formula  space group  method  result
SnCuF5  C2/c, No. 15  r²SCAN  electron occupation of the 3d subshell per copper atom 9.7; band center ε_3d − E_VBM of occupied Cu states -0.54 eV; electron occupation of the 5s subshell per tin atom 0.6; band center ε_5s − E_VBM of occupied Sn states -9.44 eV; electron occupation of the 5p subshell per tin atom 0.7; band center ε_5p − E_VBM of occupied Sn states -7.95 eV
K4V2O19S4  P-1, No. 2  r²SCAN  electron occupation of the 3p subshell per potassium atom 6.0; band center ε_3p − E_VBM of occupied K states -10.79 eV; electron occupation of the 3d subshell per vanadium atom 2.9; band center ε_3d − E_VBM of occupied V states -3.51 eV; electron occupation of the 3p subshell per sulfur atom 1.2; band center ε_3p − E_VBM of occupied S states -5.95 eV
CrEuH5  Pnma, No. 62  r²SCAN  electron occupation of the 5d subshell per europium atom 1.5; EF-referenced center of mass of the occupied Eu 5d partial DOS -4.70 eV; electron occupation of the 4f subshell per europium atom 6.8; EF-referenced center of mass of the occupied Eu 4f partial DOS -0.27 eV; electron occupation of the 3d subshell per chromium atom 4.9; EF-referenced center of mass of the occupied Cr 3d partial DOS -3.08 eV
ScFeCsTe3  P21/m, No. 11  r²SCAN+rVV10  electron occupation of the 5p subshell per cesium atom 6.0; band center ε_5p − E_VBM of occupied Cs states -9.20 eV; electron occupation of the 3d subshell per iron atom 6.5; band center ε_3d − E_VBM of occupied Fe states -3.53 eV; electron occupation of the 3d subshell per scandium atom 1.7; band center ε_3d − E_VBM of occupied Sc states -2.37 eV